DFT results

When Cr-site W (W$_{Cr}$) in CrPd$_2$Au [#123] (1 in 8) is calculated with r²SCAN+rVV10, the DOS within ~0.4 eV of E$_F$ is 0.696 states/eV per atom, the DOS spin polarization near E$_F$ is 69.61 %, the net magnetic moment of the simulation cell (spin only) is 26.72 μ_B and the max. atomic spin moment m$_s$ is 3.740 μ_B.
When a (010)-oriented InAuNiSn surface [#12] (10.3 Å film) is calculated with HSE06 (remark: doubtful: it includes the strain energy of another functional's geometry), the specific surface energy is 0.99 J/m².
We ran r²SCAN on a neutral Au vacancy (V$_{Au}$) in AuZn [#198] (32-atom cell) and found that its DOS within ~0.4 eV of E$_F$ is 0.269 states/eV per atom.
When V$_2$WFe$_4$Ga [#47] is calculated with LDA (remark: doubtful: it includes the strain energy of another functional's geometry), the mixing energy relative to V$_3$Fe$_4$Ga and W$_3$Fe$_4$Ga in the Pmmm structure is 9.557 meV per atom.
We ran r²SCAN on a neutral Ag-on-Y antisite (site 1 of 2) in Y3AgGa12 [P4/mmm] (32-atom cell) and found that its mean radial shift ⟨Δr⟩ of the defect's first neighbours (negative if inward) is -0.040 angstrom and its largest atomic shift in the host crystal is 0.459 angstrom.
When a (010)-oriented La$_2$C$_2$O surface [#15] (6.4 Å film) is calculated with HSE12s (remark: doubtful: it includes the strain energy of another functional's geometry), the specific surface energy is 0.84 J/m².
When a two-dimensional structure of Re$_2$STe$_3$ [#2] (1 layer) is calculated with HSE06+D3 (remark: doubtful: the result may have an error that comes from the set-up or the analysis), the electron band mass is 2.31 mₑ.
Experimentally, UGa3 (Pm-3m) has an ordered moment of 0.9 μB (for U, magnetically ordered state). We ran HSE06 on UGa$_3$ [#221] and found that its DOS within ~0.4 eV of E$_F$ is 0.337 states/eV per atom and its max. atomic spin moment m$_s$ is 2.318 μ_B.